{"formula": "wurtzite GaSb", "sg": "P63mc", "case": "(11-20) surface, 12.9 Å film", "xc": "PBEsol", "surface energy σ [J/m2]": 0.49}
{"formula": "Y2Sc3N5", "sg": "Immm", "case": "(010) surface, 9.4 Å film", "xc": "PBE", "average nearest-neighbor distance [angstrom]": 2.242, "slab thickness between the outermost nuclei [angstrom]": 7.186, "minimum nearest-neighbour distance [angstrom]": 2.171}